Relaxed structures from a DFT study of interstitial N in InAlP2 (P-4m2)

They can include metastable forms and reference structures, such as a clean host or a free molecule. Learned potentials proposed many of the starting structures, and made any amorphous part.

A periodic cell (Al24In24NP48, charge +3), relaxed in r2SCAN:
97
Lattice="0 8.0328 11.3876 8.0328 -12.0491 0 8.0328 12.0491 0" pbc="T T T"
In 4.011 -4.019 -0.001
In 8.028 -0.013 0.001
P 8.034 -10.027 1.539
P 8.042 -6.023 1.547
P 4.008 -2.017 1.549
P 12.028 -1.993 1.534
P 4.012 1.991 1.537
P 8.026 1.991 1.54
P 12.037 2.02 1.536
P 4.001 5.995 1.528
P 8.04 5.987 1.531
P 12.044 6.021 1.546
P 8.045 10.058 1.535
P 8.033 -2.018 1.554
Al 6.02 10.508 2.607
Al 6.018 5.735 2.743
Al 10.041 -6.052 2.84
Al 6.024 -6.018 2.822
Al 6.017 -2.027 2.836
Al 6.016 1.912 2.829
Al 2.01 2.022 2.83
Al 10.028 2.018 2.828
Al 14.051 2.125 2.805
Al 10.038 5.996 2.833
Al 10.025 -1.962 2.854
Al 10.048 10.087 2.852
N 6.024 7.23 3.817
P 6.03 -4.028 4.119
P 10.057 -4.008 4.107
P 6.024 -0.056 4.144
P 2.02 0.023 4.143
P 10.023 0.024 4.14
P 6.018 3.864 4.145
P 2 4.01 4.141
P 10.047 4.01 4.135
P 14.056 4.063 4.15
P 10.029 8.038 4.104
P 14.054 0.168 4.168
P 6.044 8.656 4.361
In 8.03 -8.021 5.691
In 8.014 -4.019 5.685
In 4.027 0.009 5.695
In 8.019 0.007 5.696
In 12.013 0.068 5.676
In 4.006 3.97 5.668
In 8.036 3.972 5.658
In 12.047 4.026 5.687
In 12.071 8.027 5.68
In 8.063 12.118 5.681
In 3.716 8.022 5.935
In 8.339 8.019 5.934
P 8.035 -6.02 7.239
P 8.036 -2.01 7.231
P 12.037 6.029 7.235
P 12.053 10.034 7.225
P 4.01 2.002 7.256
P 8.032 2.005 7.251
P 12.049 2.032 7.252
P 4.019 5.953 7.264
P 8.017 5.952 7.258
P 4.024 10.119 7.257
P 8.03 10.106 7.258
P 8.033 14.081 7.256
Al 6.026 -2.003 8.522
Al 10.01 -1.998 8.549
Al 6.022 2.013 8.535
Al 10.039 2.021 8.533
Al 10.051 5.999 8.55
Al 14.05 6.028 8.519
Al 6.021 14.062 8.537
Al 10.037 14.066 8.545
Al 1.983 5.994 8.559
Al 6.018 6.022 8.571
Al 6.023 10.032 8.569
Al 10.084 10.05 8.551
P 6.029 -0.002 9.822
P 10.045 0.012 9.823
P 6.021 4.012 9.844
P 14.057 4.025 9.824
P 2.022 8.024 9.814
P 6.02 8.027 9.84
P 10.014 8.023 9.819
P 14.053 8.032 9.819
P 6.026 12.045 9.821
P 10.041 12.05 9.829
P 1.996 4.007 9.86
P 10.044 4.011 9.853
In 8.039 -3.96 11.334
In 12.035 8.085 11.333
In 8.036 0.015 11.366
In 8.032 4.016 11.383
In 12.068 4.003 11.376
In 4.008 8.021 11.384
In 4.017 12.014 11.36
In 8.033 12.009 11.359
In 12.06 12.066 11.367
In 8.005 16.048 11.386

A periodic cell (Al12In12NP24, atomic moments summing to 0.6 μB), relaxed in r2SCAN with forces of up to 0.26 eV/Å left:
49
Lattice="-4.0164 -8.0328 -5.6938 4.0164 -8.0328 5.6938 -8.0328 4.0164 5.6938" pbc="T T T"
Al -2.059 -10.095 -2.885
Al -6.053 -6.037 -2.887
P -2.114 -12.084 -1.555
P -2.034 -8.091 -1.615
P -6.08 -7.98 -1.576
P -6.041 -4.087 -1.571
P -2.041 -4.075 -1.603
In -0.048 -12.124 -0.055
In -4.05 -8.11 -0.088
In -4.021 -4.079 -0.023
In -0.051 -4.102 -0.032
In -8.05 -4.045 -0.019
In -4.006 -12.028 0.129
P 0.011 -6.167 1.429
P -4.065 -6.133 1.448
P -0.035 -14.126 1.502
P -0.019 -10.122 1.493
P -8.063 -6.045 1.546
P -0.043 -2.072 1.502
P -8.049 -2.032 1.523
P -4.037 -2.047 1.505
P -4.026 -10.015 1.596
Al -2.025 -6.377 2.637
Al -1.999 -10.161 2.828
Al -6.019 -6.091 2.799
Al -10.069 -2.06 2.794
Al -6.033 -2.049 2.814
Al -2.044 -1.86 2.778
Al -6.052 -10.063 2.851
Al 1.912 -6.06 2.855
N -2.051 -5.015 3.74
P -6.037 -12.09 4.106
P -2.017 -8.227 4.101
P -6.049 -8.064 4.13
P 1.977 -8.093 4.095
P -5.978 -4.077 4.081
P -6.056 -0.047 4.12
P -2.07 -3.57 4.403
In -4.013 -8.06 5.641
In -0.031 -8.081 5.637
In -8.013 -4.138 5.578
In -4.06 -0.008 5.684
In -4.129 -3.953 5.837
P -4.027 -6.061 7.214
P -0.039 -6.085 7.213
P -4.092 -1.943 7.331
Al -6.05 -6.088 8.492
Al -2.032 -6.071 8.524
In -4.042 -4.085 11.334

A periodic cell (Al24In24NP48, atomic moments summing to 0.6 μB), relaxed in r2SCAN with forces of up to 0.10 eV/Å left:
97
Lattice="0 8.0328 11.3876 8.0328 -12.0491 0 8.0328 12.0491 0" pbc="T T T"
In 8.02 -8.011 0.024
In 4.012 -4.021 0.005
In 8.038 -4.019 0.005
In 12.07 -4.024 0.018
In 12.061 4.036 0.016
In 8.014 8.018 0.018
P 4.011 1.976 1.535
P 8.043 1.975 1.529
P 3.988 5.967 1.493
P 8.075 5.953 1.485
P 8.03 -10.031 1.554
P 8.037 -6.01 1.574
P 4.009 -2.02 1.557
P 8.038 -2.017 1.557
P 12.057 -1.995 1.559
P 12.05 2.019 1.55
P 12.053 6.034 1.568
P 8.022 10.051 1.554
Al 6.036 5.73 2.687
Al 6.022 -2.044 2.846
Al 6.027 1.875 2.819
Al 2.01 2.006 2.842
Al 10.039 2.003 2.842
Al 14.055 2.101 2.849
Al 10.025 6.012 2.844
Al 6.026 10.274 2.849
Al 6.026 -5.995 2.853
Al 10.063 -6.032 2.851
Al 10.049 -2.007 2.858
Al 10.026 10.045 2.853
N 6.019 7.085 3.798
P 2.009 0.003 4.147
P 10.045 0.002 4.149
P 6.031 3.828 4.097
P 2.011 4.012 4.139
P 10.052 4.011 4.138
P 9.993 8.03 4.145
P 6.02 -4.019 4.157
P 10.086 -4.015 4.158
P 6.029 -0.073 4.154
P 14.055 0.163 4.187
P 14.06 4.075 4.156
P 6.003 8.533 4.45
In 8.042 -8.012 5.697
In 8.045 -4.007 5.683
In 4.018 0.012 5.7
In 8.037 0.01 5.703
In 12.033 0.046 5.715
In 4.043 4.02 5.652
In 8.019 4.012 5.653
In 12.049 4.033 5.702
In 12.029 8.037 5.682
In 8.047 12.097 5.707
In 3.933 8.13 5.871
In 8.107 8.112 5.852
P 8.033 -6.005 7.242
P 8.023 -2.005 7.242
P 4.021 2.029 7.241
P 8.029 2.028 7.244
P 4.024 6.014 7.237
P 8.019 6.008 7.235
P 12.046 6.041 7.244
P 12.054 10.042 7.238
P 12.044 2.039 7.268
P 3.975 10.149 7.349
P 8.059 10.141 7.328
P 8.041 14.09 7.261
Al 6.021 -2.001 8.544
Al 6.023 2.019 8.544
Al 2.006 6.025 8.536
Al 6.021 6.029 8.548
Al 10.036 6.022 8.535
Al 14.056 6.037 8.54
Al 6.027 14.072 8.549
Al 10.052 14.084 8.546
Al 9.989 -1.978 8.581
Al 10.028 2.031 8.551
Al 6.02 10.067 8.579
Al 10.081 10.067 8.566
P 6.026 0.011 9.838
P 9.999 0.024 9.842
P 6.025 4.025 9.846
P 14.058 4.031 9.839
P 2.004 8.035 9.826
P 6.023 8.034 9.84
P 10.047 8.034 9.819
P 14.058 8.04 9.837
P 10.085 12.069 9.829
P 2.002 4.034 9.851
P 10.05 4.032 9.851
P 6.023 12.066 9.85
In 8.072 11.999 11.341
In 8.035 -4.01 11.386
In 4.003 8.012 11.383
In 8.048 8.009 11.376
In 12.047 8.039 11.383
In 3.981 12.003 11.352

A periodic cell (Al12In12NP24, charge +2, atomic moments summing to 0.5 μB), relaxed in r2SCAN with forces of up to 0.77 eV/Å left:
49
Lattice="-4.0164 -8.0328 -5.6938 4.0164 -8.0328 5.6938 -8.0328 4.0164 5.6938" pbc="T T T"
Al -2.04 -10.075 -2.889
Al -6.032 -6.025 -2.876
P -2.072 -12.099 -1.605
P -2.024 -8.086 -1.614
P -6.055 -4.073 -1.569
P -2.046 -4.087 -1.597
P -6.065 -7.968 -1.549
In -4.013 -8.09 -0.075
In -8.055 -4.063 -0.014
In -4.025 -4.081 -0.039
In -0.06 -4.086 -0.042
In -3.804 -12.119 0.193
P -0.035 -14.118 1.504
P -0.027 -10.107 1.49
P -4.055 -10.047 1.549
P -8.059 -6.061 1.543
P -4.057 -6.103 1.484
P -0.003 -6.125 1.462
P -8.051 -2.059 1.529
P -4.047 -2.055 1.509
P -0.017 -2.057 1.493
Al -2.026 -1.701 2.634
Al -2.025 -6.366 2.666
Al -2.001 -10.151 2.819
Al 1.957 -10.125 2.818
Al -6.038 -6.109 2.803
Al 1.935 -6.098 2.831
Al -10.069 -2.061 2.792
Al -6.045 -2.022 2.816
Al -6.055 -10.097 2.856
N -2.035 -4.901 3.743
P -6.036 -12.102 4.111
P -2.055 -8.198 4.116
P -6.059 -8.088 4.113
P 1.981 -8.107 4.088
P -5.998 -4.067 4.061
P -6.064 -0.047 4.127
P -2.062 -3.485 4.375
In -0.03 -8.098 5.611
In -8.039 -4.114 5.603
In -8.058 -8.101 5.654
In -4.058 -8.11 5.659
In -4.075 -0.005 5.674
In -4.299 -4.058 5.904
P -4.04 -6.122 7.241
P -0.044 -6.139 7.236
P -4.053 -1.985 7.27
Al -2.042 -6.074 8.548
In -4.037 -4.052 11.322

A periodic cell (Al24In24NP48, charge +2, atomic moments summing to 0.6 μB), relaxed in r2SCAN with forces of up to 0.31 eV/Å left:
97
Lattice="0 8.0328 11.3876 8.0328 -12.0491 0 8.0328 12.0491 0" pbc="T T T"
In 12.076 -4.036 0.001
In 8.019 8.01 0.002
P 8.034 -10.043 1.538
P 8.04 -6.019 1.55
P 4.016 -2.022 1.548
P 4.017 1.974 1.53
P 8.038 1.972 1.529
P 12.054 2.006 1.537
P 3.999 5.967 1.505
P 8.063 5.958 1.5
P 8.039 10.039 1.547
P 8.042 -2.021 1.55
P 12.053 -2.009 1.55
P 12.052 6.027 1.551
Al 6.032 5.704 2.702
Al 10.051 -6.056 2.833
Al 6.029 -6.015 2.832
Al 6.026 -2.036 2.834
Al 10.043 -1.995 2.846
Al 6.025 1.891 2.817
Al 2.01 1.999 2.825
Al 10.041 1.997 2.821
Al 14.059 2.083 2.824
Al 10.037 5.993 2.832
Al 10.044 10.054 2.845
Al 6.03 10.335 2.754
N 6.043 7.15 3.783
P 6.035 -4.027 4.132
P 10.057 -4.024 4.118
P 6.029 -0.064 4.149
P 2.017 0.002 4.14
P 10.037 0.003 4.14
P 6.031 3.843 4.127
P 2.006 3.998 4.131
P 10.052 3.997 4.128
P 14.063 4.05 4.144
P 10.037 8.024 4.118
P 14.061 0.133 4.183
P 6.034 8.553 4.464
In 8.038 -8.025 5.684
In 8.034 -4.022 5.68
In 4.022 0.003 5.692
In 8.033 0.003 5.693
In 12.026 0.045 5.694
In 4.02 3.993 5.655
In 8.04 3.993 5.654
In 12.052 4.02 5.68
In 12.064 8.025 5.674
In 8.061 12.094 5.697
In 3.828 8.09 5.86
In 8.241 8.092 5.865
P 8.041 -6.025 7.239
P 8.035 -2.014 7.235
P 4.019 2.012 7.243
P 8.037 2.013 7.244
P 4.025 5.993 7.23
P 8.031 5.995 7.229
P 12.05 6.024 7.234
P 12.058 10.031 7.23
P 12.051 2.031 7.258
P 4 10.126 7.307
P 8.058 10.123 7.31
P 8.04 14.08 7.259
Al 6.027 -2.01 8.529
Al 6.026 2.009 8.531
Al 10.039 2.021 8.539
Al 2.006 6.008 8.537
Al 6.027 6.023 8.532
Al 10.05 6.006 8.531
Al 14.059 6.027 8.526
Al 6.027 14.063 8.542
Al 10.049 14.069 8.54
Al 10.007 -1.992 8.562
Al 6.026 10.046 8.568
Al 10.089 10.055 8.56
P 6.032 -0.001 9.825
P 10.02 0.013 9.831
P 2.004 4.016 9.847
P 6.029 4.017 9.828
P 10.056 4.019 9.848
P 14.065 4.023 9.83
P 2.012 8.024 9.819
P 6.029 8.021 9.826
P 10.045 8.02 9.82
P 14.061 8.031 9.824
P 6.029 12.049 9.832
P 10.076 12.055 9.83
In 4.001 12.003 11.345
In 8.059 11.995 11.337
In 8.037 -4.012 11.36
In 8.027 0.008 11.383
In 4.02 4.013 11.375
In 8.038 4.014 11.372
In 4.013 8.008 11.366
In 8.045 8.005 11.363
In 12.051 8.035 11.36
In 12.068 12.058 11.382

A periodic cell (Al12In12NP24, charge -1), relaxed in r2SCAN with forces of up to 0.14 eV/Å left:
49
Lattice="-4.0164 -8.0328 -5.6938 4.0164 -8.0328 5.6938 -8.0328 4.0164 5.6938" pbc="T T T"
N -3.837 -6.004 -3.022
Al -5.706 -6.001 -2.708
Al -2.094 -5.993 -2.567
P -2.042 -11.993 -1.614
P -5.989 -8.034 -1.474
P -5.998 -3.967 -1.459
P -1.911 -8.071 -1.423
P -1.919 -3.926 -1.407
In -8.009 -8.01 0.028
In -3.965 -8.043 0.048
In -8.032 -3.962 0.05
In -3.942 -12.103 0.091
In 0.068 -3.952 0.116
In -3.974 -3.944 0.056
P -0.4 -14.027 1.065
P 0.031 -10.102 1.579
P -3.962 -10.045 1.594
P -8.009 -5.992 1.573
P -3.956 -5.992 1.565
P 0.028 -6.011 1.595
P -8.15 -1.981 1.65
P -4.022 -1.962 1.633
P 0.012 -1.903 1.589
Al -5.969 -5.98 2.833
Al -5.981 -10.033 2.855
Al -1.966 -10.041 2.904
Al -10.027 -5.958 2.858
Al -1.975 -6.015 2.903
Al -6.073 -1.976 2.891
Al -1.991 -1.977 2.91
P -5.962 -12.061 4.107
P 1.966 -8.053 4.083
P -5.938 -7.987 4.091
P -1.962 -8.027 4.197
P -5.993 -3.997 4.17
P -1.94 -4.004 4.187
P -6.017 0.03 4.186
In -8.005 -7.924 5.524
In -3.994 -8.042 5.735
In -3.969 -3.999 5.707
In 0.06 -7.971 5.775
In -7.951 -4.039 5.791
P -4.007 -6.011 7.255
P -3.989 -1.993 7.273
P 0.084 -6.026 7.39
Al -1.976 -6.029 8.519
Al -6.006 -6.05 8.554
Al -6.002 -1.992 8.559
In -4.007 -4.079 11.23

A periodic cell (Al12In12NP24, charge +2, net moment 1 μB), relaxed in HSE06 with forces of up to 0.10 eV/Å left:
49
Lattice="-4.0164 -8.0328 -5.6938 4.0164 -8.0328 5.6938 -8.0328 4.0164 5.6938" pbc="T T T"
N -4.025 -6.022 -3.357
Al -5.871 -5.987 -2.628
Al -2.163 -6.048 -2.643
P -2.125 -12.013 -1.667
P -2.034 -8.086 -1.492
P -5.993 -8.047 -1.495
P -6.005 -3.958 -1.451
P -2.037 -3.986 -1.506
In -4.015 -12.05 0.039
In 0.005 -8.002 0.01
In -4.014 -8.06 0.077
In -8.042 -4 0.056
In -4.006 -3.975 0.092
P -0.018 -14.052 0.765
P -8.044 -6.03 1.546
P -0.054 -1.99 1.535
P -3.995 -10.058 1.593
P -0.004 -10.039 1.573
P -4.001 -6.027 1.574
P -0.022 -6.024 1.566
P -8.229 -2.01 1.605
P -4.08 -1.984 1.616
Al -6.038 -10.059 2.8
Al -10.072 -5.976 2.778
Al -6.024 -6.003 2.822
Al -2.012 -10.03 2.903
Al -2.017 -6.023 2.896
Al -6.134 -2.014 2.862
Al -2.059 -1.993 2.876
P -5.901 -12.098 4.031
P -5.973 -8.054 4.112
P 1.948 -8.042 4.061
P -6.045 -4.023 4.145
P -6.035 -0.001 4.136
P -1.991 -8.031 4.193
P -1.988 -4.005 4.16
In -8.102 -7.594 5.349
In -7.977 3.591 5.318
In -4.008 -8.055 5.739
In 0.026 -8.047 5.738
In -4.016 -4.029 5.666
In -8.028 -0.032 5.695
In -4.033 0.008 5.684
P -3.943 -6.025 7.232
P -4.012 -2.016 7.204
P 0.235 -6.032 7.253
Al -5.973 -6.074 8.481
Al -1.868 -6.086 8.463
Al -6.007 -2.001 8.476

A periodic cell (Al12In12NP24, charge +1, net moment 2 μB), relaxed in HSE06 with forces of up to 0.51 eV/Å left:
49
Lattice="-4.0164 -8.0328 -5.6938 4.0164 -8.0328 5.6938 -8.0328 4.0164 5.6938" pbc="T T T"
Al -2.044 -10.083 -2.885
Al -6.045 -6.042 -2.886
P -2.069 -12.093 -1.585
P -2.031 -8.085 -1.609
P -6.075 -7.998 -1.56
P -6.045 -4.091 -1.56
P -2.039 -4.075 -1.602
In -4.033 -8.099 -0.08
In -8.053 -4.054 -0.019
In -4.018 -4.085 -0.04
In -0.056 -4.096 -0.044
In -3.871 -12.05 0.155
P -0.004 -6.138 1.448
P -0.033 -14.118 1.5
P -0.023 -10.109 1.489
P -8.064 -6.056 1.529
P -4.059 -6.118 1.462
P -4.058 -2.064 1.5
P -0.029 -2.076 1.497
P -8.055 -2.046 1.518
P -4.027 -10.015 1.583
Al -2.031 -6.38 2.659
Al -2.047 -1.801 2.693
Al -1.996 -10.155 2.834
Al 1.974 -10.108 2.801
Al -6.035 -6.103 2.795
Al 1.931 -6.083 2.842
Al -10.071 -2.059 2.794
Al -6.053 -2.035 2.818
Al -6.05 -10.089 2.853
N -2.048 -4.952 3.756
P -6.043 -12.098 4.125
P -2.031 -8.209 4.129
P -6.056 -8.079 4.117
P 1.986 -8.101 4.1
P -6.009 -4.076 4.068
P -6.068 -0.037 4.118
P -2.038 -3.531 4.443
In -8.062 -8.1 5.649
In -0.016 -8.09 5.635
In -8.037 -4.119 5.596
In -4.046 -8.088 5.65
In -4.077 -0.009 5.671
In -4.238 -3.995 5.847
P -4.033 -6.086 7.209
P -0.038 -6.105 7.213
P -4.071 -1.96 7.291
Al -2.037 -6.061 8.525
In -4.043 -4.07 11.341

A periodic cell (Al12In12NP24, net moment 1 μB), relaxed in HSE06 with forces of up to 0.37 eV/Å left:
49
Lattice="-4.0164 -8.0328 -5.6938 4.0164 -8.0328 5.6938 -8.0328 4.0164 5.6938" pbc="T T T"
N -4.025 -6.023 -3.203
Al -5.797 -6.018 -2.623
Al -2.247 -6.018 -2.637
P -2.09 -12.012 -1.677
P -6.026 -8.069 -1.456
P -2.005 -8.076 -1.49
P -2.006 -3.96 -1.486
P -6.043 -3.965 -1.447
In -3.969 -12.081 0.028
In 0.013 -8.045 0.02
In -8.09 -3.966 0.041
In 0.005 -3.999 0.026
In -4.001 -8.067 0.057
In -4.008 -3.946 0.051
P -0.021 -14.06 0.83
P 0.002 -10.087 1.525
P -8.048 -6.006 1.534
P -3.987 -6.001 1.529
P -0.013 -6.026 1.542
P -0.054 -1.961 1.535
P -3.983 -10.074 1.575
P -8.25 -1.989 1.619
P -4.077 -1.972 1.61
Al -6.021 -10.054 2.806
Al -10.078 -5.973 2.792
Al -6.003 -5.985 2.79
Al -6.145 -1.994 2.849
Al -1.984 -10.052 2.881
Al -2.008 -6.032 2.868
Al -2.045 -1.994 2.882
P -5.955 -12.104 4.03
P 1.937 -8.088 4.017
P -5.962 -8 4.036
P -6.039 -4.008 4.134
P -6.042 0.01 4.14
P -1.987 -8.041 4.176
P -1.97 -4.023 4.159
In -8.052 -7.814 5.413
In -4.033 -8.068 5.696
In 0.047 -8.035 5.713
In -4.008 -4.031 5.662
In -4.05 0 5.708
P -3.95 -6.041 7.209
P -4.019 -2.027 7.217
P 0.238 -6.048 7.275
Al -5.996 -6.08 8.467
Al -1.874 -6.071 8.458
Al -6.028 -2.019 8.492
In -4.024 -4.244 11.106

A periodic cell (Al12In12NP24, charge -1), relaxed in HSE06 with forces of up to 0.31 eV/Å left:
49
Lattice="-4.0164 -8.0328 -5.6938 4.0164 -8.0328 5.6938 -8.0328 4.0164 5.6938" pbc="T T T"
Al -2.063 -6.086 -2.836
Al -6.035 -5.921 -2.831
P -2.02 -12.104 -1.619
P -2.041 -8.098 -1.559
P -6.058 -7.993 -1.614
P -2.042 -4.046 -1.576
In -4.08 -8.088 -0.041
In -8.032 -4.024 -0.046
In -4.056 -4.01 -0.037
In -0.031 -4.043 -0.026
P -4.091 -10.17 1.375
P 0.038 -10.141 1.413
P -4.07 -6.053 1.45
P -0.034 -14.077 1.52
P -8.045 -6.053 1.496
P 0.009 -6.069 1.47
P -0.026 -2.028 1.512
P -8.088 -2.086 1.594
P -4.012 -2.069 1.583
Al -2.042 -9.954 2.563
Al -2.037 -6.353 2.686
Al -6.022 -10.107 2.761
Al 1.948 -10.053 2.844
Al -10.057 -6.062 2.798
Al -6.025 -6.075 2.79
Al -6.039 -2.05 2.839
Al -2.01 -2.024 2.867
N -2.031 -8.217 3.029
P -2.031 -4.115 3.951
P -6.055 -12.063 4.137
P -2.02 -11.888 4.083
P -5.979 -8.107 4.067
P 1.926 -8.05 4.145
P -6.015 -4.075 4.096
P -6.05 -0.029 4.124
P -2.048 -7.61 4.63
In -0.09 -4.133 5.535
In -8.008 -8.118 5.58
In -8.017 -4.07 5.642
In -3.952 -4.091 5.592
In 3.967 -8.056 5.664
In -4.024 -0.045 5.658
In -4.146 -8.059 5.843
In 0.049 -8.036 5.857
P -4.026 -2.082 7.172
P -4.072 -5.988 7.295
P 0.001 -5.968 7.294
Al -2.034 -6.039 8.543
Al -6.039 -2.06 8.475

A periodic cell (Al12In12NP24, charge -3), relaxed in HSE06 with forces of up to 0.17 eV/Å left:
49
Lattice="-4.0164 -8.0328 -5.6938 4.0164 -8.0328 5.6938 -8.0328 4.0164 5.6938" pbc="T T T"
Al -6.101 -5.948 -2.825
P -2.018 -11.894 -1.699
P -2.056 -4.187 -1.69
P -5.994 -8.03 -1.579
P -6.153 -3.995 -1.457
P -2.003 -8.037 -1.335
In -3.927 -12.05 -0.059
In -0.104 -12.017 -0.067
In -0.115 -4.08 -0.095
In -4.008 -4.014 -0.089
In -7.983 -8.027 -0.005
In -4.033 -8.011 0.076
In 0.015 -8.043 0.107
In -11.858 -4.032 0.167
In -8.259 -3.998 0.194
P -0.188 -13.941 1.525
P -4.011 -10.063 1.55
N -10.072 -4.014 1.462
P -0.138 -2.169 1.514
P -4.014 -2.026 1.535
P 0.021 -10.078 1.582
P -7.86 -6.114 1.582
P -3.976 -5.968 1.581
P 0.056 -6 1.574
P -7.9 -1.89 1.596
Al -10.056 -5.55 2.506
Al -10.081 -2.483 2.513
Al -6.026 -10.058 2.812
Al -1.957 -6.02 2.849
Al -2.031 -2.047 2.841
Al -2.002 -10.08 2.871
Al 1.996 -10.099 2.933
Al -5.948 -6.056 2.904
Al 2.028 -5.988 2.93
Al -5.97 -1.967 2.882
P -6.029 -12.055 3.999
P -1.958 -8.035 4.136
P -6.005 -8.077 4.188
P 2.125 -8.045 4.163
P -6.03 -4.01 4.184
P -2.016 -4.031 4.187
P -6.01 0.038 4.18
In 0.101 -8.05 5.663
In -3.963 -8.027 5.692
In -4.022 -4.025 5.738
P -0.034 -6.036 7.2
P -4.035 -1.996 7.239
P -4.066 -6.04 7.251
Al -2.03 -6.021 8.49

A periodic cell (Al12In12NP24, charge +3), relaxed in HSE06 with forces of up to 0.61 eV/Å left:
49
Lattice="-4.0164 -8.0328 -5.6938 4.0164 -8.0328 5.6938 -8.0328 4.0164 5.6938" pbc="T T T"
P -4.038 -6.064 -3.081
Al -6.675 -6.059 -2.606
P -2.031 -12.113 -1.615
P -6.008 -8.059 -1.634
P -2.016 -8.098 -1.584
P -5.991 -4.059 -1.625
P -2 -4.069 -1.601
In -4.021 -8.036 0.005
In -8.047 -4.09 -0.004
In -4.002 -4.103 0.01
N -0.002 -14.095 1.065
P -7.853 -2.03 1.434
P -0.021 -10.187 1.503
P -4.036 -10.079 1.467
P -8.008 -6.083 1.511
P -4.019 -6.071 1.545
P -0.002 -6.07 1.484
P -3.977 -2.052 1.463
P 0.022 -1.944 1.503
Al -6.02 -10.072 2.777
Al -2.045 -10.065 2.754
Al -10.011 -6.086 2.784
Al -6.025 -6.068 2.834
Al -1.99 -6.061 2.802
Al -5.918 -2.061 2.82
Al -2.001 -2.064 2.759
Al -9.421 -2.073 3.117
P -5.988 -12.062 4.092
P -6 -8.1 4.097
P -2.01 -8.081 4.063
P 1.981 -8.068 4.081
P -6.032 -4.06 4.105
P -2.022 -4.044 4.068
P -6.021 -0.03 4.089
In -8.031 -8.093 5.55
In -0.026 -8.105 5.612
In -3.992 -8.024 5.62
In -4.011 -4.046 5.625
In -0.028 -4.013 5.601
In -7.977 -4.103 5.706
In -4.062 -0.061 5.69
In -7.964 -0.001 5.709
P -0.194 -6.054 7.101
P -4.067 -6.047 7.169
P -4.009 -2.066 7.191
Al -6.034 -6.063 8.464
Al -2.12 -6.053 8.496
Al -6.027 -2.057 8.466
In -4.016 -4.042 11.242

A periodic cell (Al12In12NP24, charge -2, net moment 1 μB), relaxed in HSE06 with forces of up to 0.12 eV/Å left:
49
Lattice="-4.0164 -8.0328 -5.6938 4.0164 -8.0328 5.6938 -8.0328 4.0164 5.6938" pbc="T T T"
Al -6.095 -5.986 -2.835
P -2.006 -11.894 -1.678
P -2.034 -4.178 -1.668
P -6.005 -8.03 -1.557
P -6.107 -4.01 -1.496
P -2.004 -8.032 -1.302
In -3.93 -12.046 -0.058
In -0.086 -12.021 -0.056
In -0.093 -4.051 -0.071
In -3.992 -4.022 -0.075
In -8.013 -8.032 -0.008
In -4.047 -8.016 0.093
In 0.026 -8.032 0.127
In -11.911 -4.015 0.084
In -8.198 -4.016 0.092
P -0.149 -13.976 1.531
N -10.064 -4.006 1.489
P -0.104 -2.094 1.522
P -4.016 -2.029 1.535
P -4.015 -10.069 1.554
P 0.027 -10.08 1.591
P -7.896 -6.082 1.562
P -3.989 -5.971 1.585
P 0.05 -5.982 1.589
P -7.931 -1.954 1.572
Al -10.035 -5.573 2.575
Al -10.077 -2.447 2.584
Al -6.028 -10.051 2.809
Al -2.032 -2.025 2.847
Al -2.003 -10.069 2.862
Al 2.008 -10.106 2.924
Al -5.965 -6.035 2.897
Al -1.97 -6.018 2.856
Al 2.03 -5.973 2.925
Al -5.98 -1.999 2.875
P -6.034 -12.063 4.005
P -1.97 -8.039 4.141
P 2.093 -8.042 4.145
P -6.021 -8.065 4.169
P -6.036 -4.013 4.192
P -2.005 -4.019 4.174
P -6.026 0.02 4.16
In 0.081 -8.054 5.668
In -3.987 -8.045 5.683
In -4.011 -4.026 5.725
P -4.057 -6.05 7.238
P -0.028 -6.035 7.196
P -4.035 -2 7.238
Al -2.026 -6.038 8.48

A periodic cell (Al12In12NP24, charge +2, net moment 1 μB), relaxed in DD-RSH-CAM with forces of up to 0.11 eV/Å left:
49
Lattice="-4.0164 -8.0328 -5.6938 4.0164 -8.0328 5.6938 -8.0328 4.0164 5.6938" pbc="T T T"
N -4.025 -6.023 -3.357
Al -5.857 -5.997 -2.629
Al -2.176 -6.04 -2.646
P -2.12 -12.017 -1.669
P -5.992 -8.052 -1.496
P -2.038 -8.081 -1.501
P -6.002 -3.965 -1.459
P -2.038 -3.981 -1.511
In -4.011 -12.052 0.041
In 0.002 -8 0.009
In 0.003 -4.046 0.003
In -4.012 -8.063 0.079
In -8.043 -4 0.053
In -4.006 -3.972 0.092
P -0.017 -14.052 0.772
P -8.045 -6.029 1.55
P -0.055 -1.993 1.545
P -3.992 -10.062 1.601
P -0.002 -10.038 1.575
P -3.997 -6.025 1.578
P -0.022 -6.023 1.573
P -8.239 -2.008 1.608
P -4.083 -1.983 1.626
Al -6.038 -10.056 2.799
Al -10.07 -5.977 2.779
Al -6.023 -5.999 2.817
Al -2.007 -10.035 2.902
Al -2.016 -6.025 2.897
Al -6.141 -2.011 2.861
Al -2.06 -1.997 2.878
P -5.907 -12.093 4.029
P 1.941 -8.045 4.05
P -5.965 -8.047 4.095
P -6.048 -4.022 4.137
P -6.038 0.001 4.129
P -1.989 -8.034 4.187
P -1.987 -4.008 4.157
In -7.989 3.602 5.329
In -8.089 -7.606 5.356
In -4.008 -8.055 5.736
In 0.025 -8.047 5.74
In -4.018 -4.029 5.663
In -4.035 0.008 5.682
P -3.942 -6.024 7.235
P -4.012 -2.015 7.21
P 0.243 -6.032 7.263
Al -5.973 -6.072 8.477
Al -1.869 -6.082 8.465
Al -6.006 -2.002 8.476
